First-principles data

* tetragonal Cu4W3NbTi4 (space group I4mm): DFT (PBEsol) longitudinal sound velocity v_l (polycrystalline) 5.213 km/s, transverse elastic wave velocity in the polycrystal 2.639 km/s, Debye temperature from elastic constants 361.2 K
* cubic TaZrBa2O6 (space group Fm-3m): MACE-MPA-0 (machine-learned potential) longitudinal sound velocity v_l (polycrystalline) 5.850 km/s, transverse elastic wave velocity in the polycrystal 3.222 km/s, Debye temperature from elastic constants 435.8 K
* orthorhombic PtIr5Rh2 (space group C222): DFT (PBEsol) longitudinal sound velocity v_l (polycrystalline) 5.593 km/s, transverse elastic wave velocity in the polycrystal 3.210 km/s, Debye temperature from elastic constants 440.4 K
* monoclinic ordered Y2GaSn0.5Ge1.5 (space group Cm): DFT (PBEsol) longitudinal sound velocity v_l (polycrystalline) 4.598 km/s, transverse elastic wave velocity in the polycrystal 2.557 km/s, Debye temperature from elastic constants 303.2 K
* cubic ZnAuGe (space group F-43m): SevenNet-l3i5 (machine-learned potential) longitudinal sound velocity v_l (polycrystalline) 2.976 km/s, transverse elastic wave velocity in the polycrystal 0.540 km/s, Debye temperature from elastic constants 68.19 K